Calculated properties

At the r²SCAN+rVV10 level, TlNa2K3Br6 (C2/m, #12) shows an effective mass of holes at 4° to the c-axis of 1.1 m_e, a hole effective mass along b of 4.0 m_e and an effective hole mass along a direction tilted 4° from the normal to the b–c plane of 21 m_e. According to DFT (r2SCAN), NiHfB4 (Pbam, #55) has a real part of the relative permittivity at 633 nm of 1.3 and an imaginary dielectric function ε_2(633 nm) of 15. At the r²SCAN+rVV10 level, C13H17ClN4O (P-1, #2) shows an effective mass of holes at 14° to the c-axis of 39 m_e. At the DFT (r2SCAN) level, WNi4Rh (C2/m) shows a plasma frequency of 3.75 eV, a v_F,rms of 2.60 ×10⁵ m/s, a bulk resistivity × electron mean free path of 10.0 ×10⁻¹⁶ Ω m², an ω_p,min of 3.38 eV, an ω_p,max of 4.10 eV and a figure of merit ρλ along the optimal transport axis of 8.49 ×10⁻¹⁶ Ω m². At the r²SCAN+rVV10 level, PaCl4 (I41/amd) shows a magnitude of the Pa spin magnetic moment with spin-orbit coupling of 0.84 μ_B. At the DFT (r2SCAN) level, PtIrHf2 (Cmcm, #63) shows an ε_2 at 3 eV excluding the intraband (Drude) term of 13 and an ε_2 at 5 eV excluding the intraband (Drude) term of 13. According to DFT (r2SCAN), Sc6MnNi5 (Pmma) has a volume per atom of 16.2 Å³/atom. According to DFT (r2SCAN), ordered Ba0.375Sr0.25Ca0.375 (Pmmn, #59) has a net magnetization of 0.001 T and an electron spin polarisation at ε_F of 38 %. At the DFT (r2SCAN) level, ordered ZnGa2.25Al2.75 (Cmmm, #65) shows a 3d orbital population per Zn atom (occupied states) of 9.9, a DOS-weighted average of E − E_F over occupied Zn 3d states of -8.05 eV, a 4s orbital population per Ga atom (occupied states) of 1.2, a DOS-weighted average of E − E_F over occupied Ga 4s states of -5.95 eV, a 4p orbital population per Ga atom (occupied states) of 2.2 and a DOS-weighted average of E − E_F over occupied Ga 4p states of -4.28 eV. According to DFT (r2SCAN), InZrSc4 (Pmmm, #47) has a shortest Sc–Sc distance of 3.13 Å, a nearest-neighbour bond length d(Sc–In) of 3.18 Å and a nearest-neighbour bond length d(Sc–Zr) of 3.18 Å. At the DFT (r2SCAN) level, IrY2Sb (Amm2, #38) shows a Fermi-level DOS projected onto Y 4d orbitals (per eV per Y atom) of 0.25, a Fermi-level DOS projected onto Ir 5d orbitals (per eV per Ir atom) of 0.33, a Fermi-level DOS projected onto Sb 5s orbitals (per eV per Sb atom) of 0.008 and a Fermi-level DOS projected onto Sb 5p orbitals (per eV per Sb atom) of 0.28. At the r²SCAN+U level, UTl2Br2Cl4 (C2/m, #12) shows a main component V_zz of the EFG tensor at Tl of -4.81 ×10²¹ V/m², a (V_xx − V_yy)/V_zz at the Tl site of 0.72, a main component V_zz of the EFG tensor at Br of 5.01 ×10²¹ V/m², a (V_xx − V_yy)/V_zz at the Br site of 0.05, a magnitude of the Br quadrupole coupling constant of 37.4 MHz and a maximum bromine nuclear quadrupole resonance (NQR) frequency of 18.7 MHz. According to DFT (r2SCAN), La2Zn5Al3 (Ibam) has a 3p orbital population per Al atom (occupied states) of 2.9 and a DOS-weighted average of E − E_F over occupied Al 3p states of -2.48 eV. According to DFT (r2SCAN), Y8CSe4S3 (R-3m) has a DOS-weighted average of E − E_F over occupied S 3p states of -5.64 eV. At the r²SCAN+rVV10 level, CaRbBr2Cl (P4/mbm, #127) shows a valence-band hole effective mass within the ab plane of 2.8 m_e and a m_h* along c of 2.3 m_e. According to r²SCAN+SOC, Cs2NaGdF6 (Fm-3m) has a net spin magnetization of 0.43 T. At the r²SCAN+rVV10 level, HfAg3S4 (P-43m, #215) shows a position of the reflectivity dip of 660 nm and a reflectance R(λ_dip) of 9 %. At the r²SCAN+rVV10 level, Y4GeTe2Se (P2/m) shows a CIELAB lightness of 62, an a* value of 0.00, a CIELAB b* of 2 and a CIELAB chroma C* of 2. At the DFT (r2SCAN) level, Mg3Cs4F10 (Cmce, #64) shows an energy above hull (E_hull) of 0.0 meV per atom, an atomisation energy per atom of 4.42 eV atom⁻¹ and a ρ of 4.34 g cm⁻³. According to r²SCAN+U, VZnAs2O7 (P21/c, #14) has a 3d orbital population per Zn atom (occupied states) of 9.9, a zinc 3d band centre (filled states only, valence band top at zero) of -5.32 eV, a 3d orbital population per V atom (occupied states) of 3.0, a vanadium 3d band centre (filled states only, valence band top at zero) of -3.18 eV, a 4s orbital population per As atom (occupied states) of 1.0 and an arsenic 4s band centre (filled states only, valence band top at zero) of -8.15 eV. At the r²SCAN+rVV10 level, PaPbBa2S6 (P21/c, #14) shows a resistivity–mean free path product along the worst axis of 65.8 ×10⁻¹⁶ Ω m². According to r²SCAN+U, PuBaCl6 (R-3, #148) has a main component V_zz of the EFG tensor at Ba of -0.189 ×10²¹ V/m², a (V_xx − V_yy)/V_zz at the Ba site of 0.00, a magnitude of the Ba quadrupole coupling constant of 1.08 MHz, a maximum barium nuclear quadrupole resonance (NQR) frequency of 0.539 MHz, a main component V_zz of the EFG tensor at Cl of 6.07 ×10²¹ V/m² and a (V_xx − V_yy)/V_zz at the Cl site of 0.20. At the DFT (r2SCAN) level, CoMn5Ti6 (Immm, #71) shows a Fermi-level DOS projected onto Ti 3d orbitals (per eV per Ti atom) of 0.44, a Fermi-level DOS projected onto Mn 3d orbitals (per eV per Mn atom) of 0.79 and a Fermi-level DOS projected onto Co 3d orbitals (per eV per Co atom) of 0.38. According to DFT (r2SCAN), GaAgLa2 (Fm-3m, #225) has a shear modulus μ of 18.7 GPa, a Young modulus of 50.2 GPa, a Poisson's coefficient ν of 0.34, a ρ of 6.86 g cm⁻³, a bulk modulus under hydrostatic loading of 53.8 GPa and an A^U of 0.59. According to DFT (r2SCAN), ordered Sr0.5Ca0.5Rh2 (F-43m, #216) has an E_form of -0.34 eV atom⁻¹. According to DFT (r2SCAN), AlPt6Mg (P4/mmm, #123) has a D(E_F) of 0.73 per eV per atom. According to r²SCAN+rVV10, NpBi2Cs3S6 (C2/m, #12) has a nearest-neighbour bond length d(Np–S) of 2.84 Å, a nearest-neighbour bond length d(Bi–S) of 2.86 Å and a nearest-neighbour bond length d(Cs–S) of 3.46 Å. According to DFT (r2SCAN), Sc2Pd4Sn3 (P-3m1) has a N(E_F) with SOC of 0.44 per eV per atom. According to DFT (r2SCAN), Al3Zn5Ba2 (P-4m2, #115) has an E_form of -0.22 eV atom⁻¹. According to DFT (r2SCAN), CoHf5As3 (Pnma, #62) has an incompressibility of 148 GPa. According to r²SCAN shifted to the HSE06 gap, ytterbium fluoride selenite (Yb(SeO3)F) (P-1, #2) has a lowest photon energy with direct absorption coefficient α_dir ≥ 1 μm⁻¹ of 4.27 eV, a theoretical excess of the optical onset over the energy gap of 0.11 eV, a lowest photon energy with direct absorption coefficient α_dir ≥ 10 μm⁻¹ of 5.08 eV, a direct absorption coefficient at 589 nm of 0.00 per μm and an ideal solar conversion efficiency of a 0.5 micron thick PV cell without phonon-assisted absorption of 0.0 %. At the r²SCAN+U level, InCo2NaF8 (Cmmm, #65) shows a ⟨V_Bader⟩(Na) of 7.5 Å³, a ⟨V_Bader⟩(Co) of 9.6 Å³, a ⟨V_Bader⟩(In) of 11.2 Å³ and a ⟨V_Bader⟩(F) of 14.5 Å³.